Within HSE06-D3(BJ)//r2SCAN+rVV10, the ligand transfer F* + TiCl4 → Cl* + TiFCl3, which hands Cl to a top Hf atom (originally bonded to 6 F) on amorphous HfF4 (1.39 nm² cell) (remark: not checked against measurements; one site of one small amorphous model) is found to have a lowest bound-state energy found, referenced to the separated reactants of -0.98 eV and a reaction energy from the most strongly bound state found to the separated products of 0.93 eV.
Within RPBE//r2SCAN+rVV10, the ligand transfer F* + AlCl3 → Cl* + AlFCl2, which hands Cl to a top Zn atom (originally bonded to 5 F) on ZnF2(110) facet (cell area 1.65 nm²) (remark: not checked against measurements) is found to have a lowest bound-state energy found, referenced to the separated reactants of -1.32 eV and a reaction energy from the most strongly bound state found to the separated products of 1.03 eV.
The ligand transfer F* + TiCl4 → Cl* + TiFCl3, which hands Cl to a top Ga atom (originally bonded to 3 F and 2 O) on fluorinated β-phase Ga2O3(010) with 11.6 F per square nanometre (cell area 1.37 nm²) was studied in HSE06-D3(BJ)//r2SCAN+rVV10 (remark: not checked against measurements; the surface is metastable, as it has a lower form), where its lowest bound-state energy found, referenced to the separated reactants equals -2.02 eV and its reaction energy from the most strongly bound state found to the separated products equals 1.35 eV.